Computed values

Formula; Symmetry; Functional; Magnetization M [μ_B/atom]
BaCd2Pb2; I4/mmm; r2SCAN+rVV10; 0.00
rock-salt CaSe; #225; DFT (r2SCAN); 0.00
HgBeBr4; #112; HSE06+D3; 0.00
RuOsIrBe; #99; DFT (r2SCAN); 0.00
YZrSe2; #166; DFT-PBEsol; 0.00
Co2V2O7; #14; r2SCAN+U; 0.00
HfOBr2; #71; DFT (r2SCAN); 0.00
2H-WS2; -; r2SCAN+D4; 0.00
Zr3Ru3SbAs2; #189; DFT (r2SCAN); 0.00
LuCu2Se2I; #160; hybrid DFT (HSE06); 0.00
LaAu2Al2; #129; DFT (r2SCAN); 0.00
Re3SnSbAs5; #42; r2SCAN+rVV10; 0.00
Li2TlAlS4; #31; r2SCAN+rVV10; 0.00
BaMgSbF; #129; r2SCAN+rVV10; 0.00
CdGeP2; #33; DFT (r2SCAN); 0.00
Na2LiAu; #67; DFT (r2SCAN); 0.00